First-principles data

| formula | theory | remark | result |
|---|---|---|---|
| the reaction CH3CHCHCH2* → CH2CHCHCH2* + H* on Ru(10-15) | harmonic transition-state theory on r2SCAN+rVV10//rev-vdW-DF2 | the same calculation in rev-vdW-DF2 missed its lab check on barriers | log10 of the forward rate constant in s⁻¹ (200 °C) 13.0; log10 of the forward rate constant in s⁻¹ (300 °C) 13.1; log10 of the forward rate constant in s⁻¹ (400 °C) 13.1; log10 of the backward rate constant in s⁻¹ (300 °C, per site at unit coverages) 6.5 |
| the reaction CH3C(CH2)N* + O* → CH3C(CH)N* + OH* on Mo(110) | harmonic transition-state theory on RPBE//rev-vdW-DF2 | - | log10 of the forward rate constant in s⁻¹ (200 °C, per site at unit coverages) -0.1; log10 of the forward rate constant in s⁻¹ (300 °C, per site at unit coverages) 2.2; log10 of the forward rate constant in s⁻¹ (400 °C, per site at unit coverages) 3.8; log10 of the backward rate constant in s⁻¹ (300 °C, per site at unit coverages) 8.2 |
| CH3CH2I* → CH3CHI* + H* on Rh(111) | harmonic transition-state theory on rev-vdW-DF2 | this method missed its lab check on barriers; only an estimate, as no saddle converged; further bonds break past the saddle | log10 of the forward rate constant in s⁻¹ (200 °C) -0.7; log10 of the forward rate constant in s⁻¹ (300 °C) 1.7; log10 of the forward rate constant in s⁻¹ (400 °C) 3.5; log10 of the reaction probability per collision from the gas (300 °C) -3.1 |
| CCCC(a) → 2 C2(a) over Ir(211) | harmonic transition-state theory on optB88-vdW//rev-vdW-DF2 | the same calculation in rev-vdW-DF2 missed its lab check on barriers | log10 of the forward rate constant in s⁻¹ (200 °C) 6.0; log10 of the forward rate constant in s⁻¹ (300 °C) 7.3; log10 of the forward rate constant in s⁻¹ (400 °C) 8.2; log10 of the backward rate constant in s⁻¹ (300 °C, per site at unit coverages) -1.7 |
| bond scission in CH3C(CH2)CH3* yielding CH3C(CH)CH3* + H* on hexagonal MoSi2(10-11) terminated by Si atoms | harmonic transition-state theory on optB88-vdW//rev-vdW-DF2 | the same calculation in rev-vdW-DF2 missed its lab check on barriers | log10 of the forward rate constant in s⁻¹ (200 °C) 6.1; log10 of the forward rate constant in s⁻¹ (300 °C) 7.2; log10 of the forward rate constant in s⁻¹ (400 °C) 8.1; log10 of the backward rate constant in s⁻¹ (300 °C, per site at unit coverages) 7.5; log10 of the reaction probability per collision from the gas (300 °C) -0.2 |
| bond cleavage in Mo(NH2)Br* yielding Mo(NH)Br* and H* on the Mo/N-terminated (001) facet of β-phase Mo2N | harmonic transition-state theory on rev-vdW-DF2 | this method missed its lab check on barriers; the program warned about an electronic state | log10 of the forward rate constant in s⁻¹ (200 °C) 2.9; log10 of the forward rate constant in s⁻¹ (300 °C) 4.8; log10 of the forward rate constant in s⁻¹ (400 °C) 6.1 |
| loss of one H atom from adsorbed CH2C(NH2)NH2 to the Ni/Si-terminated NiSi(111) surface, leaving CH2C(NH)NH2* and H* | harmonic transition-state theory on r2SCAN+rVV10//rev-vdW-DF2 | the same calculation in rev-vdW-DF2 missed its lab check on barriers; the surface itself rearranges | log10 of the forward rate constant in s⁻¹ (200 °C) 6.8; log10 of the forward rate constant in s⁻¹ (300 °C) 7.9; log10 of the forward rate constant in s⁻¹ (400 °C) 8.6; log10 of the backward rate constant in s⁻¹ (300 °C, per site at unit coverages) 1.9; log10 of the reaction probability per collision from the gas (300 °C) 0.0 |
| the reaction AlH(MeCp)* → Al(MeCp)* + H* on Al/Sc-terminated Al3Sc(111) | harmonic transition-state theory on r2SCAN+rVV10//rev-vdW-DF2 | the same calculation in rev-vdW-DF2 missed its lab check on barriers | log10 of the forward rate constant in s⁻¹ (200 °C) 11.0; log10 of the forward rate constant in s⁻¹ (300 °C) 11.4; log10 of the forward rate constant in s⁻¹ (400 °C) 11.7; log10 of the backward rate constant in s⁻¹ (300 °C, per site at unit coverages) 8.8 |